Within DFT (r2SCAN), an O atom (bonded to 3 In; 3.10 Å from the defect) at an O vacancy holding one H (charge -1; as H on metal; the missing O was bonded to 1 In and 2 Ga; nearest metals Ga at 1.6 Å, In at 1.6 Å, Ga at 2.2 Å, In at 3.1 Å and Ga at 3.6 Å) in a-InGaZnO₄ cooled at a rate of 3 × 10¹² K/s (remark: such values missed their lab check; a learned potential made the glass; metals trap two of the electrons, and in HSE06 such forms are almost never as stable as charge +1) is found to have a quadrupole coupling C_Q of ¹⁷O of 4.80 MHz and a field-gradient asymmetry η of 0.43.
an isolated pair of neutral Be and Pb atoms (lowest electronic state found, positive if the Pb end is positive) was studied in scalar-relativistic r²SCAN, where its dipole moment (0.45 Å apart) equals -0.24 D, its dipole moment (0.5 Å apart) equals -0.30 D, its dipole moment (0.6 Å apart) equals -1.03 D, its dipole moment (0.7 Å apart) equals 0.41 D, its dipole moment (0.8 Å apart) equals 0.97 D and its dipole moment (0.9 Å apart) equals 1.30 D.
A free-standing (100) slab, 1.73 nm thick, of Co (cobalt) [Fm3̄m] (10 atomic layers) was studied in r²SCAN on rescaled PBEsol geometries, where its density of states at the Fermi level equals 0.648 states/(eV atom).
the gas-phase dissociative electron attachment e⁻ + Ga(EtCp) → Ga + EtCp⁻ was studied in ωB97M-V//ωB97X-D3(BJ) (remark: not checked against measurements), where its thermochemical threshold energy at 0 K equals 1.85 eV.
polar orthorhombic (Pca21) HfO2 with Sr on 3.12% of the cation sites and compensating vacancies on 1.56% of the O sites (clamped to the polar phase's (001) plane at -2% biaxial strain, in its own lowest orientation, one quasi-random Hf31SrO63 cell) was studied in r²SCAN+rVV10, where its mean Bader charge of Sr equals 1.59 e, its mean Bader charge of Hf equals 2.72 e and its mean Bader charge of O equals -1.37 e.
the reaction NiI* → Ni* + I* on Ni-terminated δ-Ni2Si(100) (axes b < a < c) was studied in harmonic transition-state theory on RPBE//rev-vdW-DF2 (remark: no saddle was found on the path), where its log10 of the forward rate constant in s⁻¹ (200 °C) equals 6.1, its log10 of the forward rate constant in s⁻¹ (300 °C) equals 7.5, its log10 of the forward rate constant in s⁻¹ (400 °C) equals 8.4 and its log10 of the backward rate constant in s⁻¹ (300 °C, per site at unit coverages) equals 9.2.
The reaction Al* + 3 F* + THF(g) → Al vacancy + AlF3(THF)(g) at a top Al atom (originally bonded to 3 O and 3 F) on fluorinated α-Al₂O₃(0001) with 15.3 F/nm² (1.37 nm² cell) was studied in ωB97M-V//r²SCAN+rVV10 (remark: not checked against measurements), where its overall reaction energy per atom removed equals 2.92 eV.
The etch step *AlBr + *Br → AlBr2(g) (the Al is an adatom, and takes Br from the terrace) on Al(111) whose terrace holds 0.9 Br atoms per nm² (1.10 nm² cell) was studied in RPBE//r²SCAN+rVV10 (remark: not checked against measurements; the open-shell product is less sure), where its reaction energy (to the separated products) equals 1.36 eV and its desorption energy of the gaseous product equals 1.60 eV.
Within HSE06 (relaxed in HSE06), interstitial O in amorphous In-Zn oxide (In:Zn = 1:5) (remark: a learned potential made the glass; not checked against measurements, and a related check on crystals missed) is found to have a standard deviation over sites of the transition level (0/-2) of 0.23 eV, a standard deviation over sites of the transition level (0/-1) of 0.30 eV, a standard deviation over sites of the transition level (-1/-2) of 0.20 eV, a standard deviation over sites of the transition level above valence band (0/-2) of 0.18 eV, a standard deviation over sites of the transition level above valence band (0/-1) of 0.27 eV and a standard deviation over sites of the transition level above valence band (-1/-2) of 0.16 eV.
Within RPBE//r²SCAN+rVV10, the etch step (*Ge)(*Si)(*SiH)SiF + HF(g) + H2O(g) → (*Si)(*SiH)SiF2 + *GeH + H2O(g) (HF breaking the Si-Ge back bond, with H2O as the proton's relay; Ge in place of one of the site's Si neighbours) on H-terminated Si(100)-(2×1), one H per dimer atom (1.18 nm² cell) (remark: r2SCAN+rVV10 missed its lab check on barriers; a higher saddle may lie on the way; the saddle covers only a later part of the step; the saddle covers only part of the step) is found to have a reverse barrier (from the adsorbed products) of 1.24 eV.
a slab model of the orthorhombic Pca21 Hf₀.₅Zr₀.₅O₂ (001) surface (free-standing, 4 cation layers) (polar axis c, Hf and Zr in alternate planes, with 1 × (OH⁻ added on the positive face and H⁺ added on the negative face) per 26 Å² cell) was studied in r²SCAN+rVV10 (remark: not checked against measurements; sensitive to the arrangement of H; the k-mesh can miss a band edge), where its electron affinity (from the bulk band edge, polarization's positive face) equals 2.37 eV and its electron affinity (from the bulk band edge, polarization's negative face) equals 2.31 eV.
Within CCSD(T)//ωB97X-D3(BJ), the bimolecular gas-phase abstraction step H + RuCl₂(CO)₃ → RuCl(CO)₃ + HCl (remark: the same calculation in ωB97M-V missed its lab check on activation energies; its basis overbinds saddles with such heavy atoms, so the barrier is probably too low) is found to have an activation enthalpy at 298 K (from separated reactants, doublet path) of -104.6 kJ/mol.
antipolar orthorhombic (Pbca) Hf0.5Zr0.5O2 with Be on 3.12% of the cation sites and compensating vacancies on 1.56% of the O sites (stress-free, one quasi-random Zr16Hf15BeO63 cell) was studied in r²SCAN+rVV10, where its mean Bader charge of Be equals 1.76 e, its mean Bader charge of Hf equals 2.73 e, its mean Bader charge of Zr equals 2.69 e and its mean Bader charge of O equals -1.36 e.
Within transition-state theory on HSE06-D3(BJ)//r²SCAN+rVV10, the reaction C2H3O2* + H* → AcOH at a full inhibitor layer of acetic acid (bound by AcOH + OH* → C2H3O2* + H2O; 3.4 per nm²) on amorphous SiO₂ with 4.1 OH/nm² (1.45 nm² cell) (remark: r2SCAN+rVV10 missed its lab check on layers' densities and losses; one patch of a glass that a learned potential made; the slab has a lower form) is found to have a Arrhenius activation energy of the forward reaction (250 °C) of 1.48 eV, a log10 of the rate constant of the forward reaction in s⁻¹ (250 °C) of -1.2, a log10 of the reverse rate constant in s⁻¹ (250 °C) of 6.4, a Arrhenius activation energy of desorption of the gaseous product (250 °C) of 0.66 eV and a log10 of the rate constant of desorption of the gaseous product in s⁻¹ (250 °C) of 10.7.
Within RPBE, P substituting for Al at the coincidence interface of Al-terminated θ-CuAl2(001) with TiN(001) (one solute atom per 0.72 nm², matched at 1:4 surface cells, rotated by 0°, TiN strained by 0.3% and 0.3%) (remark: the same calculation in r2SCAN missed its lab check; an idealized interface, with no sites tried inside the TiN) is found to have a Rice-Wang change in the work of separation per solute atom (negative if embrittling) (solute on the TiN fracture surface) of 0.48 eV.
Within ωB97M-V//ωB97X-D3(BJ), the gas-phase dissociation SnH3(NMe2) → SnH2(NMe2) + H (remark: not checked against measurements) is found to have a bond dissociation energy at 0 K of 3.00 eV.